Sc2Sr2O5 in Cmce by HSE06 -> theoretical least direct gap 4.94 eV, density 5.03 g/cm³, energy above competing phases 212 meV/atom
pyrochlore yttrium hafnate by HSE06 -> theoretical band gap 4.8 eV
Ga2SeS in Pnma by TASK -> theoretical band gap 2.4 eV
X2-type Dy2SiO5 by PBE0 -> energy of formation -3.5 eV per atom
FeSc2Pa in Pnma, (011) surface by r²SCAN -> work function 3.4 eV
V2ThCaO8 in I-4m2 by HSE06 -> theoretical band gap 4.7 eV
InNi2Sc2 in P4/mbm by linear response in r²SCAN -> electron-phonon coupling λ 0.28
ZrUC2 in R-3m, (10-14) surface by r²SCAN -> work function 2.5 eV
GaBeCuSe3 in C2221, temperature: 300 by r²SCAN -> lattice thermal conductivity in its best direction at 300 K by the Boltzmann equation in r2SCAN 10.69 W/(m K), mean lattice thermal conductivity with one isotope of each element at 300 K by the Boltzmann equation in r2SCAN 10.24 W/(m K), share of the heat-carrying phonons' scattering that is by four-phonon collisions at 300 K by the Boltzmann equation in r2SCAN 9.4 %, free path beyond which half of the heat is carried at 300 K by the Boltzmann equation in r2SCAN 251.9 nm, lattice thermal conductivity along a at 300 K by the Boltzmann equation in r2SCAN 10.53 W/(m K), lattice thermal conductivity along b at 300 K by the Boltzmann equation in r2SCAN 8.99 W/(m K)
thiospinel CuIr2S4 in Fd-3m, wavelength: 633, thickness: 10 by r²SCAN+rVV10 -> redness a* -1, yellowness b* -2, chroma C* 3, share of sunlight that a flat surface absorbs 64 %, transmittance of daylight through a film 10 nm thick 43 %, width of the hyperbolic range of photon energy 0.00 eV
Na4SnO3 in Cc by at 0 K, r²SCAN+rVV10 -> largest clamped Pockels coefficient r 4.28 pm/V, largest clamped n³r 26.9 pm/V, clamped n³r over the permittivity along the field in the best direction 3.66 pm/V
WCs2Se4 in Pnma by a photodiode's simulation (drift-diffusion, with HSE06's gap and carriers and r²SCAN+rVV10's spectrum) -> bandwidth-efficiency product 0.00 GHz
SrLi2SiTe4 in I-42m by r²SCAN -> lattice thermal conductivity along a at 300 K by the Boltzmann equation in r2SCAN 1.42 W/(m K), lattice thermal conductivity along b at 300 K by the Boltzmann equation in r2SCAN 1.42 W/(m K), lattice thermal conductivity along c at 300 K by the Boltzmann equation in r2SCAN 1.08 W/(m K), free path beyond which half of the heat is carried at 300 K by the Boltzmann equation in r2SCAN 15.7 nm, mean lattice thermal conductivity with one isotope of each element at 300 K by the Boltzmann equation in r2SCAN 1.34 W/(m K), share of the heat-carrying phonons' scattering that is by four-phonon collisions at 300 K by the Boltzmann equation in r2SCAN 13.4 %
KCaBiCl6 in P-31c by phonons at Γ and the response to a field (r²SCAN) -> static permittivity, as AMSET was given it 7.1, polar phonon's effective energy 24 meV
SnSr4N4 in C2/c by r²SCAN -> volume 20 Å³ per atom
HgCs2Te2 in I4/mmm by HSE06 -> theoretical least direct gap 2.47 eV
Fe12As5 in R32, (21-31) surface by r²SCAN+rVV10 -> surface energy 1.5 J/m²
HgGeS in P21/m by DEVSIM, from AMSET on HSE06's bands (remark: with a gap too narrow to bar tunnelling) -> on-current of the n-type transistor 1020 μA/μm
SnZr3O8 in P2, (11-1) surface by r²SCAN -> surface energy 1.4 J/m²
Sr2Ta2O7 (strontium pyrotantalate) in Fd-3m by r²SCAN -> shear modulus 105 GPa, Young's modulus 260 GPa
Sn4Zr3Sb2 in C2 by r²SCAN -> theoretical band gap 0.0 eV
Ni4Li3Ge2 in P-3m1 by r²SCAN (remark: the magnetic order is undecided) -> net moment 0.1 μB per atom
SnSi3O8 in P3221, (10-11) surface by r²SCAN (remark: perhaps lowered by a distortion) -> surface energy 1.2 J/m²
Zn2Al2O5 in R3m, temperature: 300 by HSE06 -> lattice thermal conductivity along c at 300 K by the Boltzmann equation in HSE06 11.19 W/(m K)